Computed values

reaction Si<sub>3</sub>H<sub>8</sub>* → SiH<sub>3</sub>SiH<sub>2</sub>SiH<sub>2</sub>* + H* on Ru/Si-terminated CsCl-type RuSi(110) precovered with 12.3 F per nm², 0.97 nm² cell / harmonic transition-state theory on optB88-vdW//rev-vdW-DF2 (remark: the same calculation in rev-vdW-DF2 missed its lab check on clean surfaces' barriers; the surface itself rearranges; the layer rearranges into a lower form than its reference; an adsorbed state may be short-lived; it may split as it lands; the layer has a lower arrangement that the search missed; counts from the reactant's rearranged layer; may include a further rebuilding of the surface) / log₁₀ of the forward rate constant k<sub>f</sub> (s⁻¹) at 200 °C 7.5 / log₁₀ of the forward rate constant k<sub>f</sub> (s⁻¹) at 300 °C 8.1 / log₁₀ of the forward rate constant k<sub>f</sub> (s⁻¹) at 400 °C 8.5
β-Si<sub>3</sub>N<sub>4</sub>(0001) surface with 6.0 Si-H and 6.0 NH groups per nm², etch step (*N)2(*NH)SiH + H2O(g) → (*N)2(*NH)Si(OH) + H2(g) (H2O replacing H), 1.50 nm² cell / r²SCAN+rVV10 (remark: this method missed its lab check on barriers) / E<sub>a</sub> (from the adsorbed state) 1.72 eV / ΔE‡ measured from the separated reactants 1.30 eV / reverse barrier height measured from the adsorbed product state 2.45 eV / overall reaction barrier, taken as the greatest climb from any state to a later one on the energy profile including desorption 1.72 eV
silicon carbide (SiC) (No. 186), Si_C at the Si core of the basal 30° Shockley partial, 4H polytype, Burgers vector 1/3⟨1-100⟩, line along ⟨11-20⟩, glide plane (0001), core structure: glide set, with its core atoms paired along the line, one defect per 12.3 Å of line / r²SCAN (remark: not checked against measurements) / (+1/0) transition level above the bulk valence band maximum for the defect in bulk material 0.07 eV
isolated Co adatom on Ti(0001) / transition-state theory on PBEsol (remark: the same calculation in r2SCAN+rVV10 missed its lab check on barriers; the adatom is metastable, as it's lower once it enters or rearranges the surface; the program warned about an electronic state; functionals disagree on its spin; the prefactor is assumed, and may be tenfold off) / rate per path of the adatom exchange mechanism with a surface-layer atom at 25 °C 5.7e-05 s⁻¹ / rate per path of the adatom exchange mechanism with a surface-layer atom at 100 °C 0.13 s⁻¹ / rate per path of the adatom exchange mechanism with a surface-layer atom at 250 °C 880 s⁻¹ / rate per path of the adatom exchange mechanism with a surface-layer atom at 400 °C 120000 s⁻¹